Simulation summary

* amorphous Ga-Zn mixed oxide with a molar Ga-to-Zn ratio of 5:1, O atom (bonded to 3 Ga at 1.85 to 1.91 Å), no defects, quench #8: LAK on r²SCAN geometries (remark: such values missed their lab check; a learned potential made the glass) ¹⁷O quadrupole coupling constant (C_Q) 6.08 MHz
* amorphous Ga-Zn mixed oxide with a molar Ga-to-Zn ratio of 2:1, O atom (bonded to 2 Ga and 2 Zn; 2.78 Å from the defect) at interstitial H (charge -1; as H on metal; nearest metals Ga at 1.5 Å, Ga at 2.5 Å, Ga at 2.8 Å, Ga at 3.0 Å and Ga at 3.1 Å): r²SCAN (remark: such values missed their lab check; a learned potential made the glass; usually not the lowest form at this charge) ¹⁷O quadrupole coupling constant (C_Q) -4.25 MHz, electric field gradient asymmetry parameter 0.58
* a-In–Ga–Zn–O with cation ratio In:Ga:Zn = 3:2:1, O atom (bonded to 3 In and 1 Zn at 2.00 to 2.22 Å), no defects, quench #5: r²SCAN with semicore states (remark: such values missed their lab check; a learned potential made the glass) ¹⁷O quadrupole coupling constant (C_Q) 1.00 MHz
* amorphous Ga-Zn mixed oxide with a molar Ga-to-Zn ratio of 1:2, O atom (bonded to 4 Zn at 1.94 to 2.02 Å), no defects, quench #4: LAK on r²SCAN geometries (remark: such values missed their lab check; a learned potential made the glass) ¹⁷O quadrupole coupling constant (C_Q) -2.44 MHz
* a-In–Ga–Zn–O with cation ratio In:Ga:Zn = 10:1:1, O atom (bonded to 2 In, 1 Ga and 1 Zn; 3.16 Å from the defect) at an O vacancy (charge 0; the missing O was bonded to 2 In and 1 Ga; nearest metals In at 1.7 Å, Ga at 1.8 Å, In at 2.6 Å, Zn at 3.7 Å and Ga at 3.8 Å): r²SCAN (remark: such values missed their lab check; a learned potential made the glass) ¹⁷O quadrupole coupling constant (C_Q) -2.84 MHz, electric field gradient asymmetry parameter 0.21
* amorphous In-Ga-Zn oxide (In:Ga:Zn = 1:1:2), O atom (bonded to 1 In, 1 Ga and 1 Zn; 3.13 Å from the defect) at an O vacancy holding one H (charge +1; as H on metal; the missing O was bonded to 1 Ga and 2 Zn; nearest metals Ga at 1.9 Å, Zn at 1.9 Å, Zn at 2.5 Å, Ga at 3.3 Å and Zn at 3.4 Å): HSE06 on r²SCAN geometries (remark: such values missed their lab check; a learned potential made the glass) ¹⁷O quadrupole coupling constant (C_Q) 5.71 MHz
* a-In–Ga–Zn–O with cation ratio In:Ga:Zn = 3:1:1, O atom (bonded to 4 In; 2.93 Å from the defect) at interstitial H (charge -1; as H on metal; nearest metals Zn at 1.9 Å, In at 1.9 Å, In at 2.1 Å, In at 3.1 Å and In at 3.2 Å): HSE06 on r²SCAN geometries (remark: such values missed their lab check; a learned potential made the glass; usually not the lowest form at this charge; includes a lasting rearrangement of the glass) ¹⁷O quadrupole coupling constant (C_Q) 2.53 MHz
* amorphous In-Ga mixed oxide with a molar In-to-Ga ratio of 1:2, O atom (bonded to 1 In and 2 Ga; 3.85 Å from the defect) at interstitial H (charge +1; as a hydroxyl; nearest metals Ga at 2.6 Å, Ga at 2.6 Å, Ga at 2.7 Å, Ga at 3.1 Å and In at 3.3 Å): HSE06 on r²SCAN geometries (remark: such values missed their lab check; a learned potential made the glass; includes a lasting rearrangement of the glass) ¹⁷O quadrupole coupling constant (C_Q) 6.05 MHz
* amorphous In-Zn mixed oxide with a molar In-to-Zn ratio of 1:2, O atom (bonded to 2 In and 2 Zn; 3.17 Å from the defect) at an O vacancy with one H 2.6 Å away (charge -1; as H on metal; the missing O was bonded to 2 In and 1 Zn; the metals nearest to the vacant site are Zn at 1.7 Å, In at 1.7 Å, In at 1.9 Å, In at 3.2 Å and Zn at 3.7 Å): r²SCAN (remark: such values missed their lab check; a learned potential made the glass; metals trap two of the electrons, and in HSE06 such forms are almost never as stable as charge +1; the sign means little, as η is near 1) ¹⁷O quadrupole coupling constant (C_Q) 0.97 MHz, electric field gradient asymmetry parameter 0.94
* a-In–Ga–Zn–O with cation ratio In:Ga:Zn = 5:1:3, O atom (bonded to 1 In, 1 Ga and 2 Zn; 3.36 Å from the defect) at an O vacancy holding one H (charge +1; as H on metal; the missing O was bonded to 2 In and 2 Zn; nearest metals Zn at 1.9 Å, Zn at 2.0 Å, In at 2.2 Å, In at 2.4 Å and Ga at 3.3 Å): HSE06 on r²SCAN geometries (remark: such values missed their lab check; a learned potential made the glass) ¹⁷O quadrupole coupling constant (C_Q) -1.31 MHz
* a-In–Ga–Zn–O with cation ratio In:Ga:Zn = 2:1:2, O atom (bonded to 2 In and 1 Zn; 2.76 Å from the defect) at an O vacancy with one H 2.1 Å away (charge -1; as H on metal; the missing O was bonded to 3 In and 1 Zn; the metals nearest to the vacant site are Zn at 1.7 Å, In at 1.7 Å, In at 2.1 Å, In at 2.6 Å and Zn at 3.6 Å): LAK on r²SCAN geometries (remark: such values missed their lab check; a learned potential made the glass; it may ionize in a larger cell; metals trap two of the electrons, and in HSE06 such forms are almost never as stable as charge +1) ¹⁷O quadrupole coupling constant (C_Q) 4.83 MHz
* amorphous In-Ga mixed oxide with a molar In-to-Ga ratio of 1:5, O atom (bonded to 3 Ga; 2.57 Å from the defect) at an O vacancy holding two H (charge 0; as two H on metals; the missing O was bonded to 3 Ga; nearest metals Ga at 2.0 Å, Ga at 2.1 Å, Ga at 2.5 Å, Ga at 3.4 Å and In at 3.5 Å): LAK on r²SCAN geometries (remark: such values missed their lab check; a learned potential made the glass) ¹⁷O quadrupole coupling constant (C_Q) 5.29 MHz
* a-In–Ga–Zn–O with cation ratio In:Ga:Zn = 2:1:3, O atom (bonded to 4 Zn; 3.35 Å from the defect) at an O vacancy holding two H (charge +2; as one H on metal and a hydroxyl; the missing O was bonded to 2 In and 2 Zn; nearest metals In at 2.1 Å, In at 2.2 Å, Zn at 2.6 Å, Zn at 3.1 Å and Zn at 3.2 Å): HSE06 on r²SCAN geometries (remark: such values missed their lab check; a learned potential made the glass) ¹⁷O quadrupole coupling constant (C_Q) -2.49 MHz
* amorphous In-Zn mixed oxide with a molar In-to-Zn ratio of 5:1, O atom (of a hydroxyl; neighbours In at 2.17 Å (which has 5 O), In at 2.25 Å (6 O), In at 2.28 Å (6 O); H at 0.995 Å; 0.99 Å from the defect) at interstitial H (charge -1; as a hydroxyl; nearest metals In at 2.6 Å, In at 2.6 Å, In at 2.7 Å, Zn at 2.9 Å and In at 2.9 Å): HSE06 on r²SCAN geometries (remark: such values missed their lab check; a learned potential made the glass; it may ionize in a larger cell; metals trap two of the electrons, and in HSE06 such forms are almost never as stable as charge +1; includes a lasting rearrangement of the glass) ¹⁷O quadrupole coupling constant (C_Q) -4.87 MHz, electric field gradient asymmetry parameter 0.74
* amorphous In-Zn mixed oxide with a molar In-to-Zn ratio of 1:3, O atom (bonded to 1 In and 3 Zn; 2.62 Å from the defect) at an O vacancy with one H 2.1 Å away (charge -1; as H on metal; the missing O was bonded to 2 In and 2 Zn; the metals nearest to the vacant site are Zn at 1.7 Å, In at 2.0 Å, Zn at 2.3 Å, In at 2.6 Å and Zn at 2.6 Å): LAK on r²SCAN geometries (remark: such values missed their lab check; a learned potential made the glass; it may ionize in a larger cell; metals trap two of the electrons, and in HSE06 such forms are almost never as stable as charge +1) ¹⁷O quadrupole coupling constant (C_Q) -1.40 MHz
* amorphous In-Ga mixed oxide with a molar In-to-Ga ratio of 3:1, O atom (neighbours Ga at 1.86 Å (which has 4 O), In at 2.23 Å (5 O), In at 2.26 Å (6 O), In at 2.59 Å (6 O); 2.4 Å from the defect) at an O vacancy (charge +2; the missing O was bonded to 3 In and 1 Ga; nearest metals In at 1.9 Å, In at 2.2 Å, Ga at 2.4 Å, In at 2.6 Å and In at 3.3 Å): r²SCAN (remark: such values missed their lab check; a learned potential made the glass; the sign means little, as η is near 1) ¹⁷O quadrupole coupling constant (C_Q) 3.22 MHz, electric field gradient asymmetry parameter 0.88
* amorphous In-Ga mixed oxide with a molar In-to-Ga ratio of 2:1, O atom (bonded to 4 In; 3.19 Å from the defect) at an O vacancy (charge +2; the missing O was bonded to 2 In and 1 Ga; nearest metals Ga at 2.0 Å, In at 2.3 Å, In at 2.5 Å, Ga at 2.7 Å and In at 3.0 Å): LAK on r²SCAN geometries (remark: such values missed their lab check; a learned potential made the glass) ¹⁷O quadrupole coupling constant (C_Q) -2.10 MHz
* a-In–Ga–Zn–O with cation ratio In:Ga:Zn = 1:1:4, O atom (of a hydroxyl; neighbours Zn at 1.99 Å (which has 4 O), In at 2.17 Å (6 O), Ga at 2.27 Å (5 O); H at 0.982 Å; 0.98 Å from the defect) at interstitial H (charge +1; as a hydroxyl; nearest metals Zn at 2.3 Å, Ga at 2.6 Å, Ga at 2.7 Å, In at 2.9 Å and Zn at 2.9 Å): HSE06 on r²SCAN geometries (remark: such values missed their lab check; a learned potential made the glass) ¹⁷O quadrupole coupling constant (C_Q) -5.05 MHz, electric field gradient asymmetry parameter 0.51
* a-In–Ga–Zn–O with cation ratio In:Ga:Zn = 2:3:1, O atom (bonded to 2 Ga and 2 Zn at 1.90 to 2.18 Å), no defects, quench #4: r²SCAN with semicore states (remark: such values missed their lab check; a learned potential made the glass) ¹⁷O quadrupole coupling constant (C_Q) 3.45 MHz
* a-In–Ga–Zn–O with cation ratio In:Ga:Zn = 2:1:1, O atom (bonded to 2 In, 1 Ga and 1 Zn; 3.92 Å from the defect) at interstitial H (charge -1; as a hydroxyl; nearest metals Ga at 2.4 Å, In at 2.5 Å, Ga at 2.7 Å, Zn at 2.7 Å and In at 2.7 Å): r²SCAN (remark: such values missed their lab check; a learned potential made the glass; metals trap two of the electrons, and in HSE06 such forms are almost never as stable as charge +1; includes a lasting rearrangement of the glass) ¹⁷O quadrupole coupling constant (C_Q) -1.99 MHz, electric field gradient asymmetry parameter 0.29
* In2O3 (amorphous), O atom (bonded to 3 In; 3.13 Å from the defect) at interstitial H (charge -1; as H on metal; nearest metals In at 1.9 Å, In at 2.0 Å, In at 2.8 Å, In at 3.3 Å and In at 3.6 Å): LAK on r²SCAN geometries (remark: such values missed their lab check; a learned potential made the glass; usually not the lowest form at this charge) ¹⁷O quadrupole coupling constant (C_Q) 4.47 MHz
* a-In–Ga–Zn–O with cation ratio In:Ga:Zn = 1:2:1, O atom (bonded to 1 In, 1 Ga and 1 Zn; 2.19 Å from the defect) at interstitial H (charge +1; as a hydroxyl; nearest metals Ga at 2.5 Å, Ga at 2.5 Å, Zn at 2.9 Å, In at 3.0 Å and In at 3.9 Å): r²SCAN (remark: such values missed their lab check; a learned potential made the glass) ¹⁷O quadrupole coupling constant (C_Q) 4.37 MHz, electric field gradient asymmetry parameter 0.30
* amorphous Ga-Zn mixed oxide with a molar Ga-to-Zn ratio of 1:1, O atom (bonded to 2 Ga and 2 Zn at 1.92 to 2.09 Å), no defects, quench #8: LAK on r²SCAN geometries (remark: such values missed their lab check; a learned potential made the glass) ¹⁷O quadrupole coupling constant (C_Q) 2.97 MHz
* amorphous In-Zn mixed oxide with a molar In-to-Zn ratio of 1:5, O atom (bonded to 1 In and 3 Zn; 3.83 Å from the defect) at an O vacancy (charge +2; the missing O was bonded to 2 In and 2 Zn; nearest metals Zn at 2.0 Å, In at 2.4 Å, Zn at 2.6 Å, In at 2.9 Å and Zn at 3.3 Å): HSE06 on r²SCAN geometries (remark: such values missed their lab check; a learned potential made the glass) ¹⁷O quadrupole coupling constant (C_Q) -2.42 MHz
* a-In–Ga–Zn–O with cation ratio In:Ga:Zn = 1:4:1, O atom (bonded to 1 In, 1 Ga and 2 Zn; 2.92 Å from the defect) at an O vacancy holding two H (charge +2; as one H on metal and a hydroxyl; the missing O was bonded to 1 In, 1 Ga and 1 Zn; nearest metals Ga at 2.1 Å, Zn at 2.2 Å, In at 2.7 Å, Ga at 2.8 Å and Zn at 3.1 Å): r²SCAN (remark: such values missed their lab check; a learned potential made the glass) ¹⁷O quadrupole coupling constant (C_Q) 1.77 MHz, electric field gradient asymmetry parameter 0.62
* amorphous Ga-Zn mixed oxide with a molar Ga-to-Zn ratio of 1:5, O atom (bonded to 4 Zn; 3.45 Å from the defect) at interstitial H (charge -1; as a hydroxyl; nearest metals Zn at 2.4 Å, Zn at 2.5 Å, Zn at 2.6 Å, Zn at 2.6 Å and Zn at 2.8 Å): HSE06 on r²SCAN geometries (remark: such values missed their lab check; a learned potential made the glass; it may ionize in a larger cell; metals trap two of the electrons, and in HSE06 such forms are almost never as stable as charge +1; includes a lasting rearrangement of the glass) ¹⁷O quadrupole coupling constant (C_Q) -2.71 MHz
* amorphous In-Ga-Zn oxide (In:Ga:Zn = 1:3:2), O atom (bonded to 3 Ga; 3.17 Å from the defect) at an O vacancy holding one H (charge -1; as H on metal; the missing O was bonded to 2 Ga and 1 Zn; nearest metals Ga at 1.5 Å, Ga at 1.7 Å, Zn at 2.3 Å, Ga at 3.2 Å and Ga at 3.3 Å): LAK on r²SCAN geometries (remark: such values missed their lab check; a learned potential made the glass; metals trap two of the electrons, and in HSE06 such forms are almost never as stable as charge +1) ¹⁷O quadrupole coupling constant (C_Q) 4.32 MHz
* amorphous In-Zn oxide (In:Zn = 2:1), O atom (bonded to 2 In and 1 Zn at 1.86 to 2.09 Å), defect-free, quenched sample 6: r²SCAN with semicore states (remark: such values missed their lab check; a learned potential made the glass) ¹⁷O quadrupole coupling constant (C_Q) 3.91 MHz
* amorphous InGaZnO4 of low density (5.53 g/cm³), O atom (of a hydroxyl; neighbours Zn at 1.96 Å (which has 5 O), Ga at 2.10 Å (5 O), Zn at 2.40 Å (5 O); H at 0.973 Å; 0.97 Å from the defect) at interstitial H (charge +1; as a hydroxyl; nearest metals Zn at 2.4 Å, Ga at 2.7 Å, Zn at 2.8 Å, Ga at 2.8 Å and Zn at 2.9 Å): HSE06 on r²SCAN geometries (remark: such values missed their lab check; a learned potential made the glass) ¹⁷O quadrupole coupling constant (C_Q) -6.72 MHz, electric field gradient asymmetry parameter 0.79
* amorphous In-Ga-Zn oxide (In:Ga:Zn = 4:2:3), O atom (bonded to 3 In; 3.51 Å from the defect) at an O vacancy holding one H (charge -1; as H on metal; the missing O was bonded to 3 In and 1 Zn; nearest metals In at 2.0 Å, In at 2.0 Å, Zn at 2.3 Å, In at 2.7 Å and Zn at 3.2 Å): r²SCAN (remark: such values missed their lab check; a learned potential made the glass; it may ionize in a larger cell; metals trap two of the electrons, and in HSE06 such forms are almost never as stable as charge +1) ¹⁷O quadrupole coupling constant (C_Q) 3.98 MHz, electric field gradient asymmetry parameter 0.27